DFT results

Compound	Space group	Case	Functional	Result
A15 Mo3Al	Pm-3n	W at the Al position, 1 in 8	r²SCAN-L	density of electronic states g(E) within roughly 0.4 eV on either side of the Fermi level 0.539 states/eV per atom
RhCo3	R-3m	-	DFT (PBEsol)	density of electronic states g(E) within roughly 0.4 eV on either side of the Fermi level 1.284 states/eV per atom; DOS spin polarization near EF -36.93 %; arithmetic mean of the Voigt and Reuss shear moduli 117.9 GPa; E_VRH 303.0 GPa; elastic tensor component C11 436.2 GPa; elastic tensor component C12 159.8 GPa